Q: What does DFT-PBEsol give for Cs2KLa3S6 (C2/m)?
A: The mean distance from K to its 6 nearest neighbours is 3.401 Å and the mean distance from Cs to its 6 nearest neighbours is 3.437 Å.